formula; space group; case; functional; remark; result
shorted MIM structure with TiN(001) plates and a (001)-oriented P4mm PbZr0.5Ti0.5O3 insulator; -; 16 cation planes thick, ending in (Zr,Ti)O2 below and PbO above, ordered alloy, rock-salt TiN strained to fit the film, abrupt single-domain model, polarized toward the top interface, planes counted from the interface that the polarization points away from; r2SCAN+rVV10; "not checked against measurements; the electrode is strained by up to 5.5%"; "density of states at the Fermi level in cation plane 7 1.2e-06 per eV per cation; density of states at the Fermi level in cation plane 8 1.4e-05 per eV per cation; density of states at the Fermi level in cation plane 9 6.5e-06 per eV per cation; density of states at the Fermi level in cation plane 10 0.00011 per eV per cation; density of states at the Fermi level in cation plane 11 0.00012 per eV per cation; density of states at the Fermi level in cation plane 12 0.0013 per eV per cation"
amorphous SiO2 surface carrying 4.1 × 10¹⁴ OH/cm²; -; "band of the twist of CH2 bonded to two C (mixed with the rock of CH3 bonded to C; bend of CH bonded to two C and Ru; one mode per cell) at the reacting site before the step O-H* + O-Ru(EtCp)* → (O)2Ru* + EtCpH (earlier: Ru(EtCp)(dmpd) binds at O-H and loses dmpd as Hdmpd; dmpd = 2,4-dimethylpentadienyl), 1.5 nm² supercell"; r2SCAN+rVV10; "such values missed their lab check in r2SCAN+rVV10; one small patch, and a learned potential made the glass"; "harmonic wavenumber 1287 cm-1; harmonic wavenumber with D in place of H 981 cm-1"
amorphous HfO2 with an unpassivated surface; -; "etch step *Hf + *OH + HF(g) → *Hf-F + H2O(g) (HF turning OH into H2O; once the site has reacted with 1 HF), surface unit cell of 1.19 nm²"; RPBE//r2SCAN+rVV10; "not checked against measurements; a higher saddle may lie on the way; one patch of a glass that a learned potential made"; overall barrier (largest rise from any state to a later one, desorption included) 0.17 eV
Si(100)-(2×1), with one Cl on each dimer atom; -; "etch step Cl(g) → Cl (on its neighbour Si), with none of the surface's bonds parted (the first reaction of Cl• near the Si-Si back bond of (*O)(*Si)(*SiCl)SiCl; O inserted in one of its back bonds), 1.18 nm² cell"; r2SCAN+rVV10; "its electronic state is in doubt; the etchant has already bound at the start; the saddle may be that of another motion; without the halogen atom's spin-orbit coupling"; zero-point correction to the transition-state energy (relative to the separated reactants) 0.00 eV
amorphous oxide with a metal composition of In:Ga:Zn = 1:2:1; -; "In atom (bonded to 5 O; 3.29 Å from the defect) at an O vacancy holding one H (charge +1; as H on metal; the missing O was bonded to 2 In, 1 Ga and 1 Zn; nearest metals Zn at 2.0 Å, In at 2.2 Å, In at 2.3 Å, Ga at 2.5 Å and In at 3.3 Å)"; r2SCAN; "such values missed their lab check, which had only other elements; a learned potential made the glass"; "quadrupole coupling C_Q of ¹¹⁵In -107 MHz; field-gradient asymmetry η 0.43"
ScAl7N8; Cm; Au on Al's site, an ordered alloy, on the 2a site with 4 N neighbours at a mean 1.91 Å, with the pure elements as reservoirs; HSE06; not checked against measurements; formation energy with Fermi level at valence band top (charge -2) 12.57 eV
GaMe3 adsorbed on hydroxylated MgO(111), with 13.1 bridging OH per nm²; -; intact molecule, surface coverage 1.09 nm^-2; r2SCAN+rVV10; -; "net Bader charge on the adsorbate -0.09 e; vacuum level shift on adsorption 1.60 eV"
a-InZnO (In:Zn = 2:1); -; "Zn atom (neighbours O at 1.92, 1.96 and 2.01 Å; nearest metal In at 2.73 Å; 1.93 Å from the defect) at an O vacancy with one H 2.6 Å away (charge 0; as H on metal; the missing O was bonded to 3 In and 1 Zn; the metals nearest to the vacant site are In at 1.8 Å, Zn at 1.9 Å, In at 2.2 Å, In at 2.7 Å and In at 3.4 Å)"; HSE06 on r2SCAN geometries; "a learned potential made the glass; the structure isn't a minimum in HSE06; it may ionize in a larger cell; this form is never the stable one in HSE06"; "net s spin on the atom (in its PAW sphere) 0.034 electrons; net p spin on the atom (in its PAW sphere) 0.046 electrons; net d spin on the atom (in its PAW sphere) 0.018 electrons"
wurtzite AlN; P63mc; molybdenum on the aluminum site (Mo_{Al}), spin state with total moment 3 μB for defect charge 0 and 4 μB for defect charge -1, metastable form of the defect at charge 0; HSE06; such energies were too low in their lab check; "vertical emission energy if radiative (electron capture at charge 0) 0.59 eV; vertical photoionization energy (electron release from charge -1) 2.02 eV; vertical emission energy if radiative (hole capture at charge -1) 3.57 eV; vertical photoionization energy (hole release from charge 0) 5.00 eV"
corundum (Al2O3); -; vacancy–gallium defect pair (Vac_{O}–Ga_{Al}), charge +1, spin 1/2, about C1 symmetry, nucleus: Al with 5 O at 1.78 to 1.96 Å, 2.88 Å from the atom with the most spin; HSE06; "this charge is never the stable one; the isotropic part lacks core polarization"; "isotropic ²⁷Al hyperfine coupling a 13.5 MHz; axial ²⁷Al hyperfine coupling b (A∥ = a + 2b) 4.03 MHz"
the reaction Al(CH3)3* + MoO2I2* → Al(CH3)3I* + MoO2I* on Mo(111); -; -; r2SCAN+rVV10//rev-vdW-DF2; "this method puts whole depositions too far uphill; a bond is so stretched that an adsorbate may be little more than its pieces; a pose with a barely broken bond is lower"; reaction energy (each species adsorbed separately) 2.22 eV
interstitial C near the a-HfO2/a-InGaZn4O7 interface; -; 6.0 Å into the amorphous InGaZn4O7 from interface 2, bonded to 3 O at charge +4; TASK; "one site in one model; shallow levels aren't counted; includes a wider rearrangement of the stack"; stable charge across the gap of amorphous InGaZn4O7 4 e
the gas-phase ligand exchange Hf(CH3)I3 + Al(CH3)3 → Hf(CH3)2I2 + Al(CH3)2I; -; -; ωB97X-D3(BJ); -; "reaction entropy at 298 K and 1 bar 21.7 J/(mol K); zero-point contribution to the reaction enthalpy -1.6 kJ/mol"
indium gallium zinc oxide InGaZnO4; P2/m; zinc–nitrogen defect pair (Zn_{Ga}–N_{O}), ordered cation arrangement, at the O site with 2 Ga and 2 Zn nearest neighbours, mean distance 1.99 Å, net magnetization 2 μB in charge state 0 and 1 μB in charge state -1, metastable structure in charge state -1; DD-r2SCAN + one-dimensional multiphonon theory with HSE06 coupling; "one charge is never the lowest (negative U); the pair isn't bound at some charges; from an extrapolated curve; other routes probably dominate; such values missed their lab check badly, and real capture can be far faster"; direct multiphonon capture cross-section at 300 K (hole capture at charge -1) 2.2e-17 cm²
Al(CH3)2Cl* → Al(CH3)Cl* + CH3* on the Al/Sc-terminated Al3Sc(111) surface with 16.4 preadsorbed Al atoms/nm²; -; 1.16 nm² surface supercell; RPBE//rev-vdW-DF2; "the saddle has no imaginary mode on a rigid slab; the surface itself rearranges; it binds differently on the clean surface"; energy of the transition state less that on the clean surface, both relative to the gas -0.33 eV
Ga2O3 in the amorphous state; -; "Ga atom (neighbours O at 1.95, 2.01, 2.01, 2.02 and 2.34 Å; H at 1.54 Å; nearest metal Ga at 2.94 Å; 1.54 Å from the defect) at an O vacancy holding one H (charge -1; as H on metal; the missing O was bonded to 3 Ga; nearest metals Ga at 1.7 Å, Ga at 1.7 Å, Ga at 2.0 Å, Ga at 3.3 Å and Ga at 3.3 Å)"; HSE06 ΔSCF on r2SCAN geometries; "not checked against measurements; a learned potential made the glass; metals trap two of the electrons; without the cell's charged background, about 0.2 eV higher per unit of positive charge"; core-level Ga 2p binding-energy shift (relative to its element's mean in the defect-free film) -0.67 eV